Compound; Space group; Case; Theory; Remark; Result
C15 ZrCo2 (100) surface; -; half a layer of Zr termination above 2 Co; DFT-r2SCAN; -; work function 3.7 eV
Pd2AuBi (100) surface; Fm-3m, No. 225; half a layer of Pd termination above AuBi; DFT-r2SCAN; -; tensile surface stress averaged over directions 1.1 N/m
CaPt3P; P4/nmm; (100) surface, ending in half a plane of CaPtP over 2 Pt; DFT-r2SCAN; -; "outer atoms move out from slab middle (P) -0.05 Å; outer atoms move out from slab middle (Ca) -0.12 Å; outer atoms move out from slab middle (Pt) -0.04 Å"
anatase titanium dioxide; -; N_{O}–Y_{Ti} pair; DFT-r2SCAN; -; "metastable transition level above valence band (+3/+2) 1.49 eV; metastable transition level above valence band (+2/+1) 0.97 eV; metastable transition level above valence band (+1/0) 1.93 eV; metastable transition level above valence band (0/-1) 1.56 eV; metastable transition level above valence band (-1/-2) 1.42 eV"
ZrZn0.5V1.5; Fd-3m; random alloy; DFT-r2SCAN; -; volume 17 Å³/atom
SrFe2P2; I4/mmm; -; DFT-r2SCAN; -; volume 18 Å³/atom
La3Fe2O10; C2/m; -; DFT-r2SCAN; -; energy of formation -2.5 eV/atom
Ba5Ga5Sn; P-6m2; (10-10) surface, ending in 2 Ba over 2 Ga; DFT-r2SCAN; -; work function 2.4 eV
Ba3MgGeN4; Pnna; (011) surface, ending in half a plane of MgN2 over Ba; DFT-r2SCAN; -; computed gap at face 1.06 eV
barium diselenide (BaSe2); C2/c, No. 15; As_{Se} center, at the chemical potential limit most favorable to the defect; r²SCAN+rVV10 with HSE06 band edges; -; "formation energy with Fermi level at valence band top (charge +1) 1.35 eV; formation energy with Fermi level at valence band top (charge 0) 1.64 eV; formation energy with Fermi level at valence band top (charge -1) 2.78 eV"
CdAl4As4Se; R3m, No. 160; F_{Se} center; r²SCAN with HSE06 band edges; further charges may be stable; "transition level above valence band (+1/-1) 1.08 eV; transition level below conduction band (+1/-1) 1.16 eV"
brannerite-type ZnV2O6; C2/m; Al on Zn's site, in the growth that favours it most; r²SCAN with HSE06 band edges; further charges may be stable; formation energy with Fermi level at valence band top (charge +1) -2.09 eV